Simulation summary

According to DFT-LDA, CaMnIrGe2 (No. 119) has a net spin moment of 0.51 μB per atom.

According to SOGGA, a (100) slab of WFe2Ni (No. 119) (slab thickness = 3.6 Å) has a net spin moment of 1.29 μB per atom.

According to PBEsol+SOC, a (11-20) slab of Fe (No. 191) (slab thickness = 3.8 Å) has a net spin moment of 2.59 μB per atom.

At the DFT (PBEsol) level, a (11-20) slab of A-type Gd2O3 (slab thickness = 7.4 Å) shows a net spin moment of 2.80 μB per atom.